First-principles data

Compound	Case	Functional	Result
α-gallium mononitride	boron–iron complex (B_Ga–Fe_Ga), charge -1, spin 2, about C1 symmetry, nucleus: N with 3 Ga at 1.91 Å and 1 Fe at 2.06 Å, 2.06 Å from the atom with the most spin	PBEsol on HSE06 geometries	isotropic part of the nitrogen-14 hyperfine tensor 3.53 MHz; nitrogen-14 anisotropic hyperfine parameter (A∥ − a)/2 0.75 MHz; CQ(¹⁴N) -1.14 MHz; local spin population from Voronoi analysis 0.094 electrons
w-aluminium nitride	palladium substitutional on aluminum (Pd_Al), charge -1, spin 1, about Cs symmetry, nucleus: N with 4 Al at 1.90 to 1.91 Å, 3.04 Å from the atom with the most spin	DFT-HSE06	isotropic part of the nitrogen-14 hyperfine tensor 4.24 MHz; nitrogen-14 anisotropic hyperfine parameter (A∥ − a)/2 0.81 MHz; CQ(¹⁴N) 0.15 MHz; quadrupole asymmetry parameter 0.74; local spin population from Voronoi analysis 0.032 electrons; Ns↑ − Ns↓ in the atom's PAW sphere 0.003 electrons
hexagonal boron nitride	carbon–vacancy complex (C_B–V_N), at the measured lattice, charge +1, spin 1/2, about C2v symmetry, nucleus: N with 1 C at 1.32 Å and 2 B at 1.48 to 1.50 Å, 1.32 Å from the atom with the most spin, mean of 2 alike	DFT-HSE06	isotropic part of the nitrogen-14 hyperfine tensor 11.6 MHz; nitrogen-14 anisotropic hyperfine parameter (A∥ − a)/2 3.14 MHz; CQ(¹⁴N) 1.43 MHz; quadrupole asymmetry parameter 0.25; local spin population from Voronoi analysis 0.019 electrons; Ns↑ − Ns↓ in the atom's PAW sphere 0.004 electrons